DFT results

Calculations on the reaction Ru(C2H5)Cp(CO)2* → Ru(cyclo[CCHCHCHCH])(C2H5)(CO)2* + H* on Ru(0001) precovered with 1.9 (Cp) per nm² (1.59 nm² surface supercell) with RPBE//rev-vdW-DF2 yield an energy of the transition state relative to the gas-phase reactant of 0.75 eV and an energy of the transition state less that on the clean surface, both relative to the gas of 0.60 eV.
With RPBE//rev-vdW-DF2, we obtain for the reaction Rh(acac)(cod)* → Rh(cod)* + acac* on Rh(111) precovered with 5.1 H per nm² (1.57 nm² cell, acac: acetylacetonate, cod: 1,5-cyclooctadiene) (remark: DFT didn't follow the whole path; an earlier saddle may be higher) an energy of the transition state relative to the gas-phase reactant of 0.89 eV.
With RPBE//rev-vdW-DF2, we obtain for MoO2Br2* → MoOBr2* + O* on Mo(110) precovered with 7.1 NH/nm² (1.12 nm² surface supercell) (remark: the layer has a lower arrangement that the search missed; the layer rearranges into a higher form than its reference, and a lower one may exist; the search may have missed a lower arrangement of the layer) an energy of the transition state relative to the gas-phase reactant of -2.03 eV and an energy of the transition state less that on the clean surface, both relative to the gas of 0.95 eV.
With RPBE//rev-vdW-DF2, we obtain for the reaction Al(CH3CH(CH2)CH3)2(Me-amd)* → Al(CH3CH(CH2)CH3)2* + Me-amd* on Al/Co-terminated CoAl(110) (Me-amd: N,N'-dimethylacetamidinate) an energy of the transition state relative to the gas-phase reactant of 0.71 eV.
With RPBE//rev-vdW-DF2, we obtain for NH3(ad) → NH2(ad) + H(ad) on β-Mo2N(001) (Mo/N-terminated) an energy of the transition state relative to the gas-phase reactant of 0.51 eV.
With RPBE//rev-vdW-DF2, we obtain for the reaction Si3H8* → SiH3SiH2* + SiH3* on Co/Si-terminated CoSi(100) (remark: it probably has a faster way to split) an energy of the transition state relative to the gas-phase reactant of -1.66 eV.
With optB88-vdW//rev-vdW-DF2, we obtain for SiCl3N(C(CH3)(NCH(CH3)2))(CH(CH3)2)* → iPr-amd* + SiCl3* on the Si-terminated CoSi2(111) surface (iPr-amd: N,N'-diisopropylacetamidinate) (remark: the same calculation in rev-vdW-DF2 missed its lab check; a lower path, on which other bonds change too, may exist) an energy of the transition state relative to the gas-phase reactant of 1.59 eV.
Calculations on the reaction Ni(tmeda)Cl2* → Ni(CH3N(CH3)CH2CHN(CH3)CH3)Cl2* + H* on Al/Ni-terminated NiAl(110) precovered with 12.2 Al per nm² (1.64 nm² cell, tmeda: tetramethylethylenediamine) with r2SCAN+rVV10//rev-vdW-DF2 (remark: the same calculation in rev-vdW-DF2 missed its lab check on clean surfaces' barriers; the surface itself rearranges; only an estimate, as no saddle converged; may be bound too weakly, as this method favours another spin) yield an energy of the transition state relative to the gas-phase reactant of -0.47 eV.
Calculations on the reaction SiCl3OCH(CH2N(CH3)2)(CH3)* → dmap* + SiCl3* on Ni/Si-terminated NiSi(111) (dmap: 1-dimethylamino-2-propoxide) with RPBE//rev-vdW-DF2 (remark: it probably has a faster way to split; only an estimate, as no saddle converged) yield an energy of the transition state relative to the gas-phase reactant of 1.86 eV.
Calculations on the reaction Zn(C2H5)Cl* → ZnCl* + C2H5* on Ni(111) with RPBE//rev-vdW-DF2 (remark: only an estimate, as no saddle converged; a reactant or product has no intact minimum) yield an energy of the transition state relative to the gas-phase reactant of 0.22 eV.
Calculations on the reaction MoH2Cp2* → MoH2(cyclo[CCHCHCHCH])(Cp)* + H* on Si-terminated tetragonal MoSi2(112) precovered with 15.7 Si per nm² (1.65 nm² surface supercell) with r2SCAN+rVV10//rev-vdW-DF2 (remark: the same calculation in rev-vdW-DF2 missed its lab check on clean surfaces' barriers; the barrier may be far too high, as the path may not begin at the reactant's lowest pose; the surface itself rearranges; the layer rearranges into a lower form than its reference; the search may have missed a lower arrangement of the layer; the layer is metastable) yield an energy of the transition state relative to the gas-phase reactant of 0.25 eV.
With RPBE//rev-vdW-DF2, we obtain for the elementary step *Ta(N(CH3)2)5 → *Ta(N(CH3)2)4 + *N(CH3)2 over the Si-terminated TaSi2 (10-12) facet an energy of the transition state relative to the gas-phase reactant of 1.71 eV.
With rev-vdW-DF2, we obtain for bond scission in adsorbed HCN yielding CH* + N* on the Si/Ti-terminated (131) plane of the C54 polymorph of TiSi2 (Miller indices for a < b < c) (remark: this method missed its lab check) an energy of the transition state relative to the gas-phase reactant of -1.44 eV.
Calculations on the reaction SiCl3CH3* → CH3* + SiCl3* on Si-terminated TiSi(210) (axes b < c < a) with RPBE//rev-vdW-DF2 (remark: a lower path, on which other bonds change too, may exist) yield an energy of the transition state relative to the gas-phase reactant of 2.58 eV.
Calculations on the reaction I2* → 2 I* on Al-terminated θ-CuAl2(001) with r2SCAN+rVV10//rev-vdW-DF2 (remark: the same calculation in rev-vdW-DF2 missed its lab check; the path may rise further; only an estimate, as no saddle converged; a reactant or product has no intact minimum) yield an energy of the transition state relative to the gas-phase reactant of -1.80 eV.
Calculations on cyclo[CH2CH2CH2CH2CH2CH2CH2CH2]* → cyclo[CH2CH2CH2CH2CH2CH2CH2CH]* + H* on Ir(211) with RPBE//rev-vdW-DF2 yield an energy of the transition state relative to the gas-phase reactant of 0.70 eV.
With RPBE//rev-vdW-DF2, we obtain for the reaction BH2N(C(CH3)(NCH3))(CH3)* → BHN(C(CH3)(NCH3))(CH3)* + H* on Cu(111) an energy of the transition state relative to the gas-phase reactant of 1.01 eV.
With RPBE//rev-vdW-DF2, we obtain for the reaction SiHCl3* → SiHCl2* + Cl* on Si-terminated NiSi2(111) an energy of the transition state relative to the gas-phase reactant of 1.10 eV.